DFT results

1. TaNi2Cu (I4/mmm): DFT (r2SCAN) Ta 5d electron count per atom (filled states) 4.2, centre of gravity of the occupied Ta 5d states with respect to the Fermi energy -3.55 eV, Ni 3d electron count per atom (filled states) 8.8, centre of gravity of the occupied Ni 3d states with respect to the Fermi energy -2.73 eV, Cu 3d electron count per atom (filled states) 9.6, centre of gravity of the occupied Cu 3d states with respect to the Fermi energy -3.90 eV
2. NaTl2AsCl6 (R-3): r²SCAN+rVV10 Tl 6s electron count per atom (filled states) 2.0, thallium 6s band centre (filled states only, valence band top at zero) -3.07 eV, Tl 6p electron count per atom (filled states) 0.7, As 4s electron count per atom (filled states) 2.0, arsenic 4s band centre (filled states only, valence band top at zero) -8.87 eV, As 4p electron count per atom (filled states) 2.2
3. La2AgGa (P4/mmm): DFT (r2SCAN) Ga 4s electron count per atom (filled states) 1.2, centre of gravity of the occupied Ga 4s states with respect to the Fermi energy -5.93 eV, Ga 4p electron count per atom (filled states) 1.9, centre of gravity of the occupied Ga 4p states with respect to the Fermi energy -1.42 eV
4. Sc2Ir3In (P-3m1): DFT (r2SCAN) Sc 3d electron count per atom (filled states) 1.9, centre of gravity of the occupied Sc 3d states with respect to the Fermi energy -3.04 eV, Ir 5d electron count per atom (filled states) 8.1, centre of gravity of the occupied Ir 5d states with respect to the Fermi energy -3.03 eV, In 5s electron count per atom (filled states) 1.1, centre of gravity of the occupied In 5s states with respect to the Fermi energy -7.14 eV
5. PaPtBe (P6_3/mmc): DFT (r2SCAN) Pa 6d electron count per atom (filled states) 3.0, centre of gravity of the occupied Pa 6d states with respect to the Fermi energy -3.25 eV, Pa 5f electron count per atom (filled states) 1.6, centre of gravity of the occupied Pa 5f states with respect to the Fermi energy -1.37 eV, Pt 5d electron count per atom (filled states) 8.6, centre of gravity of the occupied Pt 5d states with respect to the Fermi energy -4.41 eV
6. C10H14N3NaO5S (P-1): r²SCAN+rVV10 C 2p electron count per atom (filled states) 2.6, carbon 2p band centre (filled states only, valence band top at zero) -5.57 eV, O 2p electron count per atom (filled states) 4.8, oxygen 2p band centre (filled states only, valence band top at zero) -4.12 eV, N 2p electron count per atom (filled states) 3.6, nitrogen 2p band centre (filled states only, valence band top at zero) -5.64 eV
7. Ca2LaMn3O9 (Pnma): r²SCAN+U La 5d electron count per atom (filled states) 1.2, centre of gravity of the occupied La 5d states with respect to the Fermi energy -3.95 eV, La 4f electron count per atom (filled states) 0.2, centre of gravity of the occupied La 4f states with respect to the Fermi energy -2.90 eV, Mn 3d electron count per atom (filled states) 4.8, centre of gravity of the occupied Mn 3d states with respect to the Fermi energy -4.69 eV
8. Ti9Te16 (P2/m): r²SCAN+rVV10 Ti 3d electron count per atom (filled states) 2.8, centre of gravity of the occupied Ti 3d states with respect to the Fermi energy -2.35 eV, Te 5s electron count per atom (filled states) 1.8, centre of gravity of the occupied Te 5s states with respect to the Fermi energy -11.46 eV, Te 5p electron count per atom (filled states) 4.4, centre of gravity of the occupied Te 5p states with respect to the Fermi energy -3.10 eV
9. Fe3Pa(BO3)4 (P1): r²SCAN+U B 2p electron count per atom (filled states) 1.0, boron 2p band centre (filled states only, valence band top at zero) -6.44 eV, O 2p electron count per atom (filled states) 4.9, oxygen 2p band centre (filled states only, valence band top at zero) -4.86 eV
10. Zr3Ir2CuGa2Al (Amm2): DFT (r2SCAN) Zr 4d electron count per atom (filled states) 3.0, centre of gravity of the occupied Zr 4d states with respect to the Fermi energy -2.89 eV, Ir 5d electron count per atom (filled states) 8.0, centre of gravity of the occupied Ir 5d states with respect to the Fermi energy -3.28 eV, Cu 3d electron count per atom (filled states) 9.6, centre of gravity of the occupied Cu 3d states with respect to the Fermi energy -4.02 eV
11. Mn2Co5SiB2 (P4/mbm): DFT (r2SCAN) B 2p electron count per atom (filled states) 2.7, centre of gravity of the occupied B 2p states with respect to the Fermi energy -4.62 eV
12. Tl2PbV3F12 (C2/m): r²SCAN+U Pb 6p electron count per atom (filled states) 0.6, centre of gravity of the occupied Pb 6p states with respect to the Fermi energy -6.89 eV, V 3d electron count per atom (filled states) 3.1, centre of gravity of the occupied V 3d states with respect to the Fermi energy -2.93 eV, F 2p electron count per atom (filled states) 5.6, centre of gravity of the occupied F 2p states with respect to the Fermi energy -6.41 eV